{"compound": "the transition state of the gas-phase protolysis MoH2Cp2 + CH3CH2OH → MoH(CH3CH2O)Cp2 + H2", "system": "singlet path", "method": "ωB97X-D3(BJ)", "breaking Mo–H bond length [Å]": 2.40, "MBO of the breaking Mo–H bond": 0.36, "breaking H–O bond length [Å]": 1.29, "MBO of the breaking H–O bond": 0.30, "incipient Mo–O bond distance [Å]": 2.64, "Mayer bond order (MBO) of the Mo–O bond being formed": 0.32}
{"compound": "reactant complex of the gas-phase reaction MoH2Cp2 + HOSiH2OSiH2OH → MoH(OSiH2OSiH2OH)Cp2 + H2", "system": "singlet; path: direct proton transfer from the second OH; second reactant: a molecular model of a pair of neighbouring silanols; surface modeled: silica", "method": "ωB97X-D3(BJ)", "d(Mo–H) for the bond broken by the reaction [Å]": 1.68, "Mo–H Mayer BO (bond cleaved in the reaction)": 0.84, "H-O distance (shorter bond that the reaction breaks) [Å]": 0.97, "H-O Mayer bond order (shorter bond that the reaction breaks)": 0.88, "H-O distance (longer bond that the reaction breaks) [Å]": 0.98, "H-O Mayer bond order (longer bond that the reaction breaks)": 0.88}
{"compound": "gas-phase ligand exchange MoHCp(CO)3 + Zn(C2H5)2 → Mo(C2H5)Cp(CO)3 + ZnH(C2H5)", "method": "ωB97X-D3(BJ)", "distance between the Mo and H atoms of the reacting bond in the first reactant [Å]": 1.70, "BO_Mayer(Mo–H) of the reacting bond in reactant 1": 0.72, "Mo partial charge in the first reactant (Hirshfeld scheme) [e]": 0.30, "length of the reacting Zn–C bond in the second reactant [Å]": 1.96, "Zn-C Mayer BO (reacting bond, reactant 2)": 0.97, "Zn Hirshfeld charge (reactant 2) [e]": 0.48}